First-principles data

1. Ca7Co3O10 (P1): r²SCAN+U crystallographic density Dx 4.07 g cm⁻³